First-principles data

ε-InSe [P-6m2, No. 187], In-site Rh (site 2 of 2), substitution level 1/16 by r²SCAN (remark: doubtful) -> net μ_spin per cell 0.222 Bohr magnetons, largest single-site spin moment (m_max) 0.142 Bohr magnetons
Cu2GaAlTe4 [I-42m], Mn substituting for Cu, 1 in 8 by LDA (remark: doubtful: the moment doesn't fit the electron count, so bands are partly filled on this k-mesh) -> net μ_spin per cell 4.75 Bohr magnetons, largest single-site spin moment (m_max) 4.392 Bohr magnetons